Calculated properties

crystal; space group; system; method; computed band gap [eV]; measured
HfSiO4; P2; +4.5% shear strain between [001] and [010]; HSE06@PBE; 6.5; unstrained HfSiO4 (amorphous): band gap = 6.0 eV
TiTaRu2; P4/mmm, No. 123; +1% biaxial strain in the (001) plane, other dimensions held; DFT-PBEsol; 0.0; -
TlBiTe2; R-3m; -; DFT-r2SCAN; 0.7; -
cubic perovskite lanthanum aluminum oxide; -; +2% biaxial strain in the (001) plane, other dimensions held; revPBE; 3.3; unstrained LaAlO3 (perovskite): band gap = 5.6 eV (d-state bandgap)